RbKLi2Mn4As4 (Pmma) was studied in r²SCAN, where its bulk modulus B0 equals 31 GPa.
Within r²SCAN, the (01-15) surface plane of rhombohedral intermetallic Sc2Fe3Co (R-3m) is found to have an E_vac − EF of 3.63 eV.
Within r2SCAN+rVV10, orthorhombic Zr2SeS3 (Imm2) is found to have a net magnetic moment μ of 0.00 μ_B/atom.
Within r²SCAN, v(Pt)⁰ in L12 Pt3Pb (Pm-3m) is found to have a ΔM_tot per vacancy of 0.00 μB.
Within DD-RSH-CAM with spin-orbit coupling, rhombohedral zirconium ruthenium osmium silicide Zr2Ru3OsSi2 (R3m) is found to have a theoretical band gap of 0.75 eV.
Within r²SCAN, orthorhombic intermetallic Mn5Pd2 (Immm) is found to have a theoretical band gap of 0.00 eV.
Within r²SCAN, the (201) surface plane of monoclinic silver copper zinc oxide AgCu4ZnO8 (Cm) is found to have a surface formation energy of 0.90 J m-2.
Within r²SCAN, rhombohedral calcium indium arsenide CaIn2As2 (R-3m) is found to have a theoretical band gap of 0.23 eV.
Within HSE06, tetragonal LiAgBeGeS4 (I-4) is found to have a formation energy per atom of -0.80 eV per atom.
monoclinic Hf3Zr3O10Se2 (Pc) was studied in r2SCAN+rVV10, where its G-modulus equals 100 GPa and its Young's modulus (Y) equals 254 GPa.
Within r²SCAN, the (310) surface plane of monoclinic mercury scandium oxide HgScO2 (C2/m) is found to have a surface formation energy of 0.76 J m-2.
Zn2Mo3O8 (R-3m) was studied in r²SCAN, where its net magnetic moment μ equals 0.00 μ_B/atom.